Simulation summary

Q: What does GGA-PBEsol give for simple hexagonal elemental tin?
A: The N(E) within ~0.4 eV of EF is 0.506 states/eV per atom.

Task: estimate the GGA-PBE result for Pb_Zr (site 2 of 2) in ordered Hf₀.₂₅Zr₀.₅Ti₀.₂₅N [P2/m] (1 in 8).
Answer: N(E) within ~0.4 eV of EF 0.348 states/eV per atom